DFT results

| Formula | Case | Method | Remark | ω_harm (intensity-weighted mean) [cm^-1] |
|---|---|---|---|---|
| alpha-cristobalite SiO2 (101) surface carrying 4.9 × 10¹⁴ single silanols/cm² | band of the antisymmetric deformation of CH3 bonded to Si (6 modes per cell) at the reacting site after the step Hf-O-H* + SiMe3(NMe2) → Hf-O-SiMe3* + HNMe2 (earlier: HfCl4 binds at O-H and loses Cl as HCl, then H2O replaces the grafted group's Cl with OH, releasing HCl (three times)), 1.6 nm² surface cell | PBEsol | such values missed their lab check in r2SCAN+rVV10; another conformer than in r2SCAN+rVV10; the product may have lower forms | 1384 |